Computed values

crystal, symmetry, functional, result
tetragonal BPSe4, I-4, r2SCAN shifted to the HSE06 gap, computed E_onset − Eg 0.77 eV; direct absorption onset at α = 10 μm⁻¹ 3.23 eV; α_dir(589 nm) 0.00 per μm; theoretical maximum power conversion efficiency of a 0.5 μm thick solar cell from direct absorption 6.2 %
orthorhombic LaAl2CmO6, Imm2, DFT-r2SCAN, total magnetic moment 7 μB per formula unit; saturation magnetic polarisation Js 0.76 T
monoclinic Na2Nb3F9, C2/m, r2SCAN shifted to the HSE06 gap, "refractive index for 589 nm light polarised parallel to the b-axis 2.91; refractive index (589 nm, nearly ⊥ ab plane) 3.03; n(589 nm) at 9° from the a axis 3.23"
triclinic FeGeSi30, P1, DFT-r2SCAN, heat of formation 0.08 eV/atom
SrMgCu, Immm, DFT-r2SCAN, magnitude of the Mg quadrupole coupling constant 3.19 MHz; Mg NQR frequency ν_NQR (highest line) 0.952 MHz; electric field gradient Vzz at Cu 0.47 ×10²¹ V/m²; quadrupole asymmetry parameter for copper 0.40; magnitude of the Cu quadrupole coupling constant 2.51 MHz; Cu NQR frequency ν_NQR (highest line) 1.29 MHz
monoclinic Sr6RhRu2O12, C2/m, DFT-r2SCAN, heat of formation -2.33 eV/atom
cubic Ti2CoIr, Fm-3m, DFT-r2SCAN, nearest-neighbour Ti–Co distance 2.64 Å; nearest-neighbour Ti–Ir distance 2.64 Å
hexagonal ScNi2Ge, P63/mmc, DFT-r2SCAN, bulk modulus B 144 GPa
triclinic C26H24N2O6, P-1, r2SCAN+rVV10, nearest-neighbour H–O distance 1.00 Å; nearest-neighbour C–H distance 1.08 Å; nearest-neighbour O–N distance 1.31 Å; nearest-neighbour C–N distance 1.34 Å; nearest-neighbour C–O distance 1.35 Å; first-neighbor distance r(C–C) 1.37 Å
CaBi2GaO6, R3, DFT-r2SCAN, heat of formation -1.76 eV/atom
Sr2BiMnS5, Cmc21, r2SCAN shifted to the HSE06 gap, refractive index extrapolated to infinite wavelength 2.93; high-frequency relative permittivity 8.60; real part of the complex refractive index at 589 nm 2.77; long-wavelength Δn 0.301; optical birefringence at 589 nm 0.259; direct absorption onset at α = 1 μm⁻¹ 0.91 eV
cubic GaMo4S8, F-43m, DFT-r2SCAN, mean Bader charge on gallium atoms 1.31 e; mean Bader charge on molybdenum atoms 1.28 e; mean Bader charge on sulfur atoms -0.80 e
triclinic Ba(PF6)F, P-1, r2SCAN shifted to the HSE06 gap, refractive index n at 24° from [010] (λ = 589 nm) 1.44; n(589 nm) at 57° from c 1.46; n(589 nm) at 28° from the a axis 1.47
monoclinic Eu2O2(SO4), C2/c, DFT-r2SCAN, saturation magnetic polarisation Js 1.25 T; spin polarization P at the Fermi energy 100 %
monoclinic LiNiPt2O6, C2/m, DFT-HSE06, computed electronic band gap 2.04 eV
tetragonal Hf2RuAu, P4/mmm, DFT-r2SCAN, heat of formation -0.62 eV/atom
orthorhombic CaAg2Al5, Immm, DFT-r2SCAN, D(EF) 0.26 per eV per atom
monoclinic Ni2Zn2Ga, C2/m, DFT-r2SCAN, imaginary part of the interband dielectric function at 0.5 eV 21; imaginary part of the interband dielectric function at 0.75 eV 18; imaginary part of the interband dielectric function at 1 eV 23; imaginary part of the interband dielectric function at 1.25 eV 23; imaginary part of the interband dielectric function at 1.5 eV 18; imaginary part of the interband dielectric function at 2 eV 12
monoclinic NH4AlBP2O8(OH), P21/c, DFT-r2SCAN, electric field gradient Vzz at N -0.92 ×10²¹ V/m²; quadrupole asymmetry parameter for nitrogen 0.48; magnitude of the N quadrupole coupling constant 0.454 MHz; N NQR frequency ν_NQR (highest line) 0.395 MHz; electric field gradient Vzz at Al -0.68 ×10²¹ V/m²; quadrupole asymmetry parameter for aluminum 0.34
Li3FeF6, Pna21, r2SCAN+U, mean Bader charge on lithium atoms 0.92 e; mean Bader charge on iron atoms 2.14 e; mean Bader charge on fluorine atoms -0.82 e
orthorhombic Tm2Co3Ga9, Cmcm, DFT-r2SCAN, number of electrons in occupied 5d states per Tm atom 2.4; centre of gravity of the occupied Tm 5d states with respect to the Fermi energy -2.89 eV; number of electrons in occupied 3d states per Co atom 8.0; centre of gravity of the occupied Co 3d states with respect to the Fermi energy -1.48 eV; number of electrons in occupied 4s states per Ga atom 1.0; centre of gravity of the occupied Ga 4s states with respect to the Fermi energy -6.72 eV
trigonal RbSrCeCl6, P-31c, r2SCAN+U, atomic volume 36.7 Å³ per atom
orthorhombic CH3Br, Cmc21, DFT-HSE06, computed Eg^dir 6.03 eV; computed Eg (with SOC) 5.86 eV
ZrPtGa5, P4/mmm, DFT-r2SCAN, density of states at the Fermi energy including spin-orbit interaction 0.37 per eV per atom